According to r2SCAN molecular dynamics, one impact of a neutral 35 eV Ar atom on rearranged amorphous Si3N4 with F and NH (0° incidence (along the normal), aimed 0.1 Å from the top Si atom, passing an F 0.6 Å above the top at 0.69 Å and an Si 0.8 Å below the top at 0.10 Å, slab temperature 0 K, depths from the uppermost host atom, positive into the slab) (remark: the total energy wasn't well conserved; one trajectory, not a mean; a learned potential made the glass) has an instantaneous slab kinetic energy (t = 33.1 fs) of 15.28 eV, an instantaneous slab kinetic energy (t = 48.8 fs) of 16.72 eV, an instantaneous slab kinetic energy (t = 84.1 fs) of 10.72 eV, an instantaneous slab kinetic energy (t = 99.6 fs) of 10.48 eV, an instantaneous slab kinetic energy (t = 115.3 fs) of 12.10 eV and an instantaneous slab kinetic energy (t = 145.9 fs) of 10.17 eV.

According to r2SCAN molecular dynamics, one impact of a neutral 50 eV Kr atom on Si0.5Ge0.5(100)-(2×1):Cl surface with one Cl bonded to each dimer atom (impinging normally, impact parameters 0.53 Å (Cl, 2.0 Å above the top) and 1.22 Å (Ge, at the top), slab 0 K, depth below the host's uppermost atom, negative if above) (remark: one trajectory, not a mean) has an instantaneous slab kinetic energy (t = 35.6 fs) of 16.16 eV, an instantaneous slab kinetic energy (t = 48.1 fs) of 32.95 eV, an instantaneous slab kinetic energy (t = 110 fs) of 19.71 eV, an instantaneous slab kinetic energy (t = 201.1 fs) of 8.76 eV, an instantaneous slab kinetic energy (t = 297.1 fs) of 12.02 eV and an instantaneous slab kinetic energy (t = 417.1 fs) of 8.62 eV.

According to r2SCAN molecular dynamics, one impact of a neutral 5 eV Cl atom on single free-standing layer of hexagonal BN (θ = 0°, impact point 0.1 Å from the uppermost B atom, impact parameter 0.10 Å to a top-level B and 1.38 Å to a top-level N, Ts = 0 K, depth positive below the highest host atom, negative above) (remark: one trajectory, not a mean) has an instantaneous slab kinetic energy (t = 118.5 fs) of 2.07 eV, an instantaneous slab kinetic energy (t = 160.4 fs) of 2.42 eV and an instantaneous slab kinetic energy (t = 202.4 fs) of 2.73 eV.

At the r2SCAN molecular dynamics level, one impact of a neutral 75 eV Ar atom on bare Si(100), with buckled dimers (p(2×2)) (incident along the normal, on a line that passes 1.79 Å from Si at the top and 0.84 Å from Si 1.4 Å below the top, slab at 0 K, depths below the host's highest atom, negative above it) (remark: one trajectory, not a mean) shows an instantaneous slab kinetic energy (t = 545.9 fs) of 13.19 eV.

According to r2SCAN molecular dynamics, one impact of a neutral 50 eV Ar atom on hydroxylated monoclinic HfO2(-111), with 2.3 terminal OH, 2.3 bridging OH and 2.3 H2O per nm² (target at 0 K, bombarded at normal incidence, line of incidence 1.16 Å from H (0.2 Å above the surface) and 1.18 Å from O (0.3 Å deep), depth zero at the highest host atom, negative on the vacuum side) (remark: the total energy wasn't well conserved; one trajectory, not a mean) has an instantaneous slab kinetic energy (t = 176.5 fs) of 19.93 eV, an instantaneous slab kinetic energy (t = 216.6 fs) of 17.78 eV and an instantaneous slab kinetic energy (t = 298.3 fs) of 15.80 eV.

At the r2SCAN molecular dynamics level, one impact of a neutral 50 eV Ar atom on α-quartz SiO2(0001), 9.7 geminal silanols/nm², after OH → F exchange of 6.3 per nm² (incidence angle 0°, b = 0.42 Å from the topmost F and b = 1.70 Å from H 0.1 Å below the top, T_slab = 0 K, depth below the uppermost host atom, negative above) (remark: the total energy wasn't well conserved; one trajectory, not a mean) shows an instantaneous slab kinetic energy (t = 29.4 fs) of 31.55 eV, an instantaneous slab kinetic energy (t = 39.9 fs) of 26.09 eV, an instantaneous slab kinetic energy (t = 95.5 fs) of 17.23 eV, an instantaneous slab kinetic energy (t = 131.1 fs) of 13.31 eV, an instantaneous slab kinetic energy (t = 157.7 fs) of 16.26 eV and an instantaneous slab kinetic energy (t = 210.6 fs) of 14.84 eV.